First-principles data

the reaction AlH(iPr-amd)* → Al(iPr-amd)* + H* on Cu(111) (iPr-amd: N,N'-diisopropylacetamidinate) was studied in rev-vdW-DF2, where its Al-H distance in the transition state (breaking bond) equals 2.02 Å, its magnitude of the transition state's imaginary frequency (rigid slab) equals 222 cm-1, its net Bader charge on the adsorbate in the transition state equals 0.64 e and its zero-point correction to the forward barrier equals -0.07 eV.